## bare Mo(110), C atom (bonded to 3 H and N; one of 6 alike) of intact adsorbed HfCp(NMe2)3, coverage 0.89 per nm²
PBEsol ΔSCF on r2SCAN+rVV10 geometries results
remark: not checked against measurements; partly dissociated, with a bond stretched by over 18%; the hole is probably overscreened in this small cell; a charge-transfer final state, so the main line may lie higher
ΔBE(C 1s) vs. C bonded to 3 H and N in HfCp(NMe2)3(g) (adsorbate-free surface work function added): 0.05 eV